First-principles data

NbNi2Zn3 [P4/mmm] by DFT-LDA (remark: doubtful: it includes the strain energy of another functional's geometry) -> heat of formation -0.21 eV atom⁻¹
Sc6Ga2O [Fm-3m], neutral Sc vacancy, 36-atom cell, from the pure elements by SevenNet-l3i5 (machine-learned potential) -> formation enthalpy 1.03 eV